{"formula": "hexagonal LiCuSe", "sg": "P6₃/mmc", "xc": "vdW-DF3-opt2", "hole mass (harmonic mean over directions) [m_e]": 0.132, "shear modulus (Hill average) [GPa]": 14.50, "Young's modulus (Hill average) [GPa]": 39.73, "elastic constant C11 [GPa]": 128.5, "elastic constant C12 [GPa]": 94.49}
{"formula": "triclinic KGaBr₆", "sg": "P1", "case": "-3% uniaxial deformation along [001], cell otherwise fixed", "xc": "r²SCAN", "remark": "doubtful", "hole mass (harmonic mean over directions) [m_e]": 2.465}